Simulation summary

Ta2MnPt9 (P4/mmm) / r2SCAN / transverse elastic wave velocity in the polycrystal: 2.425 km s⁻¹ / Debye temperature from elastic wave velocities: 323.8 K
Ba2SrCaSe3S (C2/m), C2/m order with 50% unlike pairs / SevenNet-l3i5 (machine-learned potential) / transverse elastic wave velocity in the polycrystal: 2.155 km s⁻¹ / Debye temperature from elastic wave velocities: 224.9 K
Nb4Ga2BC (P312) / PET-OMAD-S (machine-learned potential) / transverse elastic wave velocity in the polycrystal: 3.525 km s⁻¹ / Debye temperature from elastic wave velocities: 477.8 K
CsRbF4 (I41/amd) / PBEsol / transverse elastic wave velocity in the polycrystal: 1.806 km s⁻¹ / Debye temperature from elastic wave velocities: 224.0 K
L12 UAl3 / PBEsol / transverse elastic wave velocity in the polycrystal: 3.158 km s⁻¹ / Debye temperature from elastic wave velocities: 390.0 K; vs experiment: Debye temperature 378 K (calorimetric, compacted powder, from low-temperature T^3 term, adiabatic calorimetry)
MgZnSn2As4 (Aem2) / SevenNet-0 (machine-learned potential) / transverse elastic wave velocity in the polycrystal: 1.816 km s⁻¹ / Debye temperature from elastic wave velocities: 201.0 K
Nb2MoAl (Pm-3m) / PET-MAD-S 1.6 (machine-learned potential) / transverse elastic wave velocity in the polycrystal: 2.749 km s⁻¹ / Debye temperature from elastic wave velocities: 358.7 K
TiV2Co (Immm) / r2SCAN / transverse elastic wave velocity in the polycrystal: 3.385 km s⁻¹ / Debye temperature from elastic wave velocities: 479.5 K
Fe7Pt (I4/mmm) / r2SCAN / transverse elastic wave velocity in the polycrystal: 2.843 km s⁻¹ / Debye temperature from elastic wave velocities: 410.5 K
YHfPt6 (Cmmm), chemically ordered, Cmmm / MACE-MPA-0 (machine-learned potential) / transverse elastic wave velocity in the polycrystal: 2.280 km s⁻¹ / Debye temperature from elastic wave velocities: 295.3 K
Sc4CSeS2 (Imma), Imma configuration, 62% heteroatomic pairs / PET-OMAD-S (machine-learned potential) / transverse elastic wave velocity in the polycrystal: 4.094 km s⁻¹ / Debye temperature from elastic wave velocities: 529.2 K
LaSeH (P-6m2) / BEEF-vdW / transverse elastic wave velocity in the polycrystal: 2.781 km s⁻¹ / Debye temperature from elastic wave velocities: 335.9 K
MoP2 (Cmc2_1) / PBEsol / transverse elastic wave velocity in the polycrystal: 4.726 km s⁻¹ / Debye temperature from elastic wave velocities: 639.9 K
VGeO4 (I-4) / PBEsol / transverse elastic wave velocity in the polycrystal: 1.930 km s⁻¹ / Debye temperature from elastic wave velocities: 241.8 K
Y2S2Se (C2) / MACE-MPA-0+D3(BJ) (machine-learned potential) / transverse elastic wave velocity in the polycrystal: 2.550 km s⁻¹ / Debye temperature from elastic wave velocities: 283.4 K
GdCoIn5 (P4/mmm) / PBEsol / transverse elastic wave velocity in the polycrystal: 2.205 km s⁻¹ / Debye temperature from elastic wave velocities: 262.3 K
TiNbSb (Pnma) / PBEsol / transverse elastic wave velocity in the polycrystal: 2.795 km s⁻¹ / Debye temperature from elastic wave velocities: 350.4 K
Y2InAlN4 (C2/m) / PBEsol / transverse elastic wave velocity in the polycrystal: 3.768 km s⁻¹ / Debye temperature from elastic wave velocities: 541.4 K
HgZn2Te3 (Imm2) / AM05 / transverse elastic wave velocity in the polycrystal: 1.690 km s⁻¹ / Debye temperature from elastic wave velocities: 178.3 K
Ag2HgSiSTe3 (Cm) / r2SCAN / transverse elastic wave velocity in the polycrystal: 1.423 km s⁻¹ / Debye temperature from elastic wave velocities: 154.0 K
Ni8Zn (I4/mmm) / PBEsol / transverse elastic wave velocity in the polycrystal: 3.226 km s⁻¹ / Debye temperature from elastic wave velocities: 488.8 K
Mg3Nb2O8 (C2/m) / PBEsol / transverse elastic wave velocity in the polycrystal: 3.577 km s⁻¹ / Debye temperature from elastic wave velocities: 523.0 K
SnSi4C5 (Cm) / GFN1-xTB (tight binding) / transverse elastic wave velocity in the polycrystal: 5.405 km s⁻¹ / Debye temperature from elastic wave velocities: 788.5 K
BeCu2GeS4 (Ama2) / SevenNet-0 (machine-learned potential) / transverse elastic wave velocity in the polycrystal: 2.613 km s⁻¹ / Debye temperature from elastic wave velocities: 335.1 K